the gas-phase oxidative addition Ni(CO)3 + SiH4 → NiH(SiH3)(CO)3 by ωB97M-V//ωB97X-D3(BJ) (remark: this method missed its lab check on transition metals' reaction enthalpies; a species has a lower, rearranged form) → enthalpy change of the reaction at 298 K 26.1 kJ mol⁻¹, reaction Gibbs energy Δ$_r$G at 100 °C and 1 bar 80.0 kJ mol⁻¹, reaction Gibbs energy Δ$_r$G at 200 °C and 1 bar 94.7 kJ mol⁻¹, reaction Gibbs energy Δ$_r$G at 300 °C and 1 bar 109.3 kJ mol⁻¹, reaction Gibbs energy Δ$_r$G at 400 °C and 1 bar 123.6 kJ mol⁻¹
SiSiSi(ads) → Si$_2$(ads) + Si(ads) on the Ru(10-15) surface by optB88-vdW//rev-vdW-DF2 (remark: not checked against measurements; an adsorbate's atoms are at most weakly bonded to each other) → ΔE$_{rxn}$ (species adsorbed separately) -0.22 eV
a regular As-As bond near the interface of Al2O3 on As-terminated In0.5Ga0.5As(001), 1.2 Å into the In0.5Ga0.5As from interface 1, the upper As-terminated (001) face of In0.5Ga0.5As against Al2O3, total charge 0, reaction: among the atoms of As-As + HF, a step that breaks As-As, Al-O and F-H and forms As-As, As-H, Al-F and Al-F by r²SCAN+rVV10 + transition-state theory with a kT/h prefactor (remark: one path at one site in one model; a more direct path may be much lower; an end point may not be fully relaxed; not checked against measurements) → log10 k_−1 (k_−1 in s⁻¹, reverse step, ZPE-corrected) at 125 °C -10.1, log10 k_−1 (k_−1 in s⁻¹, reverse step, ZPE-corrected) at 400 °C -0.5
pristine Ag(111), ordered monolayer of the thiol C10H5F17S (R-SH → RS* + ½ H2, R = 1H,1H,2H,2H-perfluorodecyl) by BEEF-vdW on rev-vdW-DF2 geometries (remark: not checked against measurements; without the metal adatoms that real thiolates bind; a small difference, which magnifies errors) → energy change per molecule added on taking the packing density from 2.32 to 2.78 per nm² (negative if energy is released) -1.0 eV, energy change per molecule added on taking the packing density from 2.78 to 3.47 per nm² (negative if energy is released) -1.7 eV
reaction Ti(HN(CH3)2)(N(CH3)2)2Cp(NH)* → Ti(N(CH3)2)2Cp(NH)* + HN(CH3)2* on N/Ti-terminated TiN(100) by harmonic transition-state theory on optB88-vdW//rev-vdW-DF2 (remark: the same calculation in rev-vdW-DF2 missed its lab check on barriers; the barrier may be far too high, as the path may not begin at the reactant's lowest pose) → log10(k$_1$/s⁻¹), forward step, T = 200 °C -0.1, log10(k$_1$/s⁻¹), forward step, T = 300 °C 2.5, log10(k$_1$/s⁻¹), forward step, T = 400 °C 4.3, log₁₀(k_−1/s⁻¹), reverse step, per site with θ = 1 for each reacting adsorbate, T = 300 °C -3.0
TaSi$_2$ (space group P6$_2$22), vacancy-mediated migration of Ti, substitutional on the Ta site, paired with V_Ta by r2SCAN meta-GGA → Q$_B$(Ti, TS) from Bader charge analysis 1.25 e, magnetic moment of Ti at the transition state 0.0 Bohr magnetons, relaxation volume at the saddle point 2.7 Å3, shortest Ti–Si separation in the transition-state geometry 2.56 angstrom, shortest Ti–Ta separation in the transition-state geometry 3.24 angstrom
N diffusion into the Ni/Si-terminated NiSi(111) surface, axes b < a < c, 1.3 N atoms/nm², from its most stable site up to 2.15 Å deep to that 2.15 to 4.3 Å deep by rev-vdW-DF2 + harmonic transition-state theory (remark: not checked against measurements; a whole plane shifted sideways, so it may depend on the slab's size) → log₁₀(k/s⁻¹) at 200 °C 0.9, log₁₀(k/s⁻¹) at 300 °C 3.1, log₁₀(k/s⁻¹) at 400 °C 4.6
gas-phase reaction RuF3 + H2 → RuHF2 + HF by CCSD(T)//PBE0-D3(BJ) (remark: not checked against measurements) → reaction enthalpy ΔH$_r$ at T = 298 K -65.6 kJ mol⁻¹
LaRhZn (space group Pnma), r2SCAN-optimized geometry with lattice parameters b < a < c by LAK → specific Sharvin conductance, (111) plane 0.374 ×10¹⁵ S/m²
CH$_3$CH$_2$CH$_2$CH$_3$(ads) → CH$_3$CH$_2$CH$_2$CH$_2$(ads) + H(ads) on the Co(0001) surface by harmonic transition-state theory on r²SCAN+rVV10//rev-vdW-DF2 (remark: the same calculation in rev-vdW-DF2 missed its lab check on barriers) → log10(k$_1$/s⁻¹), forward step, T = 200 °C 3.5, log10(k$_1$/s⁻¹), forward step, T = 300 °C 5.0, log10(k$_1$/s⁻¹), forward step, T = 400 °C 6.1, log₁₀(k_−1/s⁻¹), reverse step, per site with θ = 1 for each reacting adsorbate, T = 300 °C 3.2, reactive sticking coefficient at 300 °C (log10) -5.9
the reaction CH3CCCCH2* → CH3CC* + CH2C* on Al/Rh-terminated RhAl(110) by rev-vdW-DF2 → C–C separation in the transition state of the bond undergoing scission 1.91 angstrom, rigid-slab imaginary frequency at the first-order saddle point, given as a positive number 424 cm^-1, net charge on the adsorbate at the saddle point (Bader partitioning) -1.26 e, ZPE correction to E$_a$,fwd -0.06 eV
the reaction SiClOH* → SiOH* + Cl* on Si-terminated tetragonal WSi2(112) by rev-vdW-DF2 → Si-Cl separation at the saddle point for the dissociating bond 2.31 angstrom, rigid-slab imaginary frequency at the first-order saddle point, given as a positive number 72 cm^-1, net charge on the adsorbate at the saddle point (Bader partitioning) -0.26 e, ZPE correction to E$_a$,fwd -0.03 eV
the reaction Sc(CH3C(CH2)CH3)I2* → ScI2* + CH3C(CH2)CH3* on Al/Sc-terminated Al3Sc(111) by harmonic transition-state theory on rev-vdW-DF2 (remark: this method missed its lab check on barriers) → log10(k$_1$/s⁻¹), forward step, T = 200 °C 4.5, log10(k$_1$/s⁻¹), forward step, T = 300 °C 5.7, log10(k$_1$/s⁻¹), forward step, T = 400 °C 6.5, log₁₀(k_−1/s⁻¹), reverse step, per site with θ = 1 for each reacting adsorbate, T = 300 °C 9.0
gaseous Pd(OAc), name: (acetato)palladium by binary-encounter-Bethe (BEB) theory on Hartree-Fock orbitals with an ωB97M-V threshold (remark: not checked against measurements; its ionization threshold is unsure; Hartree-Fock's electronic state may differ from DFT's) → peak value of the total electron ionisation cross-section Q$_{ion}$ 12.6 Å², electron ionization (EI) cross-section peak energy 89 eV
4H-SiC, pair made of a C vacancy and substitutional As on the Si site (V$_\text{C}$–As$_\text{Si}$), 4H phase, S = 1/2 center at the C h site and Si h site, net charge +2 e, local symmetry close to C_3v by PBEsol on HSE06 geometries → integrated spin density summed over all As sites 0.20 electrons, integrated spin density summed over all C sites 0.36 electrons, integrated spin density summed over all Si sites 0.44 electrons
gaseous ZnMe(NEt2), name: (diethylamido)(methyl)zinc by ωB97X-D3(BJ) → Hirshfeld charge of the zinc atom 0.47 e, Hirshfeld partial charge on the methyl (Me) ligand -0.23 e, Hirshfeld charge on the NEt2 ligand -0.25 e
bare W(110) surface, full inhibitor layer of hexanethiol (bound by HexSH → C6H13S* + ½ H2), A = 1.48 nm², θ = 6.1 molecules nm⁻² by r²SCAN+rVV10 (remark: this method missed its lab check on layers' densities and losses) → mean reaction energy per molecule -2.73 eV, ΔE for re-adding the most weakly bound molecule to the layer -2.61 eV
hexagonal GaN, Ga vacancy (V$_\text{Ga}$), charge -1, spin 1, about Cs symmetry, nucleus: Ga with 4 N at 1.86 to 1.98 Å, 3.85 Å from the atom with the most spin, mean of 2 alike by HSE06 hybrid DFT (remark: the isotropic part lacks core polarization) → smallest-magnitude principal value of the ⁶⁹Ga hyperfine tensor -4.10 MHz, intermediate-magnitude principal value of the ⁶⁹Ga hyperfine tensor -4.86 MHz, principal value of A(⁶⁹Ga) with the greatest magnitude -5.29 MHz
gas-phase reaction Mg(NEtMe)2 + NH3 → Mg(NH2)(NEtMe) + HNEtMe by transition-state theory on ωB97M(2)//PBE0-D3(BJ) (remark: not checked against measurements; the saddle lies below the separated products; the reactants first form a complex; the barrier from the reactants' complex may be much higher) → log10 of the rate per molecule in s⁻¹ at a co-reactant partial pressure of 100 Pa and 300 °C 6.7, log10 of the rate per molecule in s⁻¹ at a co-reactant partial pressure of 100 Pa and 400 °C 6.1
gas-phase reaction BBr3(C2H4) → BBr3 + C2H4 by r²SCAN-D4//PBE0-D3(BJ) (remark: this method missed its lab check; a ligand is only loosely held) → DH_298 (bond dissociation enthalpy) 5.5 kJ mol⁻¹
wurtzite Zn$_{0.67}$Mg$_{0.33}$O doped with Zr (2.08% of cation sites), charge-compensated by cation vacancies (2.08% of cation sites), σ = 0, monodomain, single SQS configuration, Zn$_{30}$Mg$_{16}$ZrO$_{48}$ by DFT (PBEsol) (remark: not checked against measurements) → second-order elastic constant C11 187 GPa, second-order elastic constant C12 111 GPa, second-order elastic constant C13 97 GPa, second-order elastic constant C33 141 GPa, second-order elastic constant C44 40 GPa
gas-phase electron-impact dissociative ionization TeF$_4$ + e⁻ → F⁺ + TeF$_3$ + 2e⁻ by r²SCAN-D4//ωB97X-D3(BJ) (remark: not checked against measurements) → 0 K thermochemical threshold energy 21.90 eV
vacancy of S beside a vacancy of S in free-standing monolayer PdS2 (pentagonal) by r²SCAN+rVV10 (remark: such values missed their lab check) → charge-state transition level (0/1+) referenced to the VBM -0.10 eV, charge-state transition level (0/1+) under the CBM 1.54 eV, vacuum-aligned ε(+1/0) -5.86 eV, charge-state transition level (1-/0) referenced to the VBM 1.26 eV, charge-state transition level (1-/0) under the CBM 0.17 eV, vacuum-aligned ε(0/-1) -4.49 eV
free pair of neutral zinc and thallium atoms, most stable electronic state found, E = 0 for the dissociated atoms by scalar-relativistic Hartree-Fock (remark: not checked against measurements; lacks spin-orbit coupling, which matters here) → E$_{int}$ at R = 1.1 Å 132.5 eV, E$_{int}$ at R = 1.2 Å 84.50 eV, E$_{int}$ at R = 1.3 Å 54.54 eV, E$_{int}$ at R = 1.4 Å 35.68 eV, E$_{int}$ at R = 1.5 Å 23.68 eV, E$_{int}$ at R = 1.6 Å 15.96 eV